First-principles data

HSE06 on r²SCAN geometries run on amorphous mixed oxide of indium, gallium and zinc in the atomic proportions 1:1:2, Ga atom (bonded to 4 O; 3.60 Å from the defect) at interstitial H (charge -1; as H on metal; nearest metals Zn at 1.7 Å, In at 1.9 Å, Ga at 2.9 Å, Zn at 3.4 Å and Zn at 3.5 Å) (remark: such values missed their lab check; a learned potential made the glass; usually not the lowest form at this charge; the sign means little, as η is near 1) finished: ⁷¹Ga quadrupole coupling constant (C_Q) = 10.4 MHz
transition-state theory on r²SCAN+rVV10 run on Si(100)-(2×1), with one Cl on each dimer atom, etch step (*Ge)SiCl3 + Cl(g) → *Ge• + SiCl4(g) (Cl• breaking the last Si-Ge back bond, from the Si side; once the site has reacted with 2 Cl2; Ge in place of three of the site's Si neighbours), 1.18 nm² cell (remark: this method missed its lab check on barriers; a lower path may exist; includes the strain of a crowded layer; semilocal DFT tends to lower or remove radicals' barriers) finished: log10(k/s⁻¹) from the adsorbed state at 25 °C = 5.0, log10(k/s⁻¹) from the adsorbed state at 250 °C = 8.3, log10(k/s⁻¹) from the adsorbed state at 600 °C = 10.1
B2GP-PLYP-D3(BJ)//ωB97X-D3(BJ) run on gas-phase ion-pair dissociation e⁻ + SnFBr₂ → SnBr₂⁺ + F⁻ + e⁻ (remark: not checked against measurements) finished: thermodynamic threshold (T = 0 K) = 9.01 eV
r²SCAN+rVV10 run on wurtzite-structure GaN alloyed with Sc at 41.7% cation-site occupancy, Sc atoms filling entire columns along c, mechanically free, Ga₂₈Sc₂₀N₄₈ cell, homogeneous polarity inversion along the layered hexagonal pathway (remark: not checked against measurements) finished: ferroelectric switching barrier = 146.0 meV per formula unit, energy offset of the reversed-polarization state from the starting state, without dopant migration = -0.1 meV per formula unit
r²SCAN run on zinc-blende SiGe (F-43m), S on Si's site, an ordered alloy, in its lowest form at each charge (remark: not checked against measurements) finished: relaxation volume for q = +1, E_F at the VBM = 4.8 Å^3, charge-state +1 relaxation volume, Fermi level pinned to the conduction band edge = 2.0 Å^3, dΔE_f/dε for (001) in-plane biaxial strain (positive in tension), q = +1, ε_F = 0 at the VBM = -33 meV/%, strain coefficient of the formation energy for uniaxial stress along [110], tension positive, charge state q = +1, E_F = VBM = -16 meV/%
scalar-relativistic MP2 run on an isolated pair of neutral B and Kr atoms, lowest electronic state found, relative to the separate atoms (remark: not checked against measurements) finished: interatomic potential at 1.5 Å = 5.842 eV, interatomic potential at 1.6 Å = 4.128 eV, interatomic potential at 1.8 Å = 2.214 eV, interatomic potential at 2 Å = 1.258 eV, interatomic potential at 2.2 Å = 0.719 eV, interatomic potential at 2.4 Å = 0.396 eV
r²SCAN+rVV10 run on Gd-substituted wurtzite GaN (8.33% cation-site substitution), (0001) layer biaxially strained by +1%, one Ga₄₄Gd₄N₄₈ quasirandom cell, no configurational averaging finished: CN_eff(Ga) = 4.0, mean bond length at Ga sites = 1.962 angstrom, CN_eff(Gd) = 4.1, mean bond length at Gd sites = 2.241 angstrom, CN_eff(N) = 3.8, mean bond length at N sites = 1.970 angstrom
harmonic transition-state theory on rev-vdW-DF2 run on N(CH₃)₃ loss from surface-bound Al(N(CH₃)₃), with both fragments remaining adsorbed, on Al/Rh-terminated RhAl(110) (remark: this method missed its lab check on barriers) finished: log10 of the rate constant of the forward reaction in s⁻¹ at 200 °C = 2.7, log10 of the rate constant of the forward reaction in s⁻¹ at 300 °C = 4.6, log10 of the rate constant of the forward reaction in s⁻¹ at 400 °C = 5.9, log10 of the reverse reaction rate per site in s⁻¹ at unit coverages and 300 °C = 8.6
HSE run on monoclinic ZrO2 (P21/c), Cr on Zr's site, net spin 1 μB at charge +1 and 2 μB at charge 0 (remark: such values missed their lab check) finished: full width at half maximum of the emission band at 0 K for electron capture at charge +1 = 0.57 eV
PBEsol on rescaled r²SCAN geometries run on RhSi (Pnma), V_Si–N complex (remark: not checked against measurements) finished: log10 of the vacancy concentration per host atom required to trap 50% of the N at 100 °C = -15.8, log10 of the vacancy concentration per host atom required to trap 50% of the N at 400 °C = -9.1, log10 of the vacancy concentration per host atom required to trap 50% of the N at 800 °C = -6.1
r²SCAN run on wurtzite AlN alloyed with Mg and Ti at 16.7% and 16.7% of the cation sites, respectively, zero stress, one Al₃₂Mg₈Ti₈N₄₈ special quasirandom structure (SQS) (remark: not checked against measurements) finished: unit-cell edge length a = 3.189 angstrom, c lattice parameter = 5.016 angstrom
scalar-relativistic r²SCAN run on an isolated pair of neutral Ni and Ge atoms, lowest electronic state found, positive if the Ge end is positive finished: net electric dipole at a pair distance of 0.25 Å = -1.13 D, net electric dipole at a pair distance of 0.3 Å = 0.52 D, net electric dipole at a pair distance of 0.35 Å = 0.29 D, net electric dipole at a pair distance of 0.4 Å = 0.25 D, net electric dipole at a pair distance of 0.45 Å = 1.23 D, net electric dipole at a pair distance of 0.5 Å = 2.30 D